{"formula": "C54 TiSi2", "sg": "Fddd", "case": "+1.5% uniaxial strain along [010], other dimensions held", "xc": "DFT-PBEsol", "mean distance to the nearest neighbour [Å]": 2.525, "shortest distance from Ti to its first shell of neighbours [Å]": 2.538, "longest distance from Ti to its first shell of neighbours [Å]": 2.792}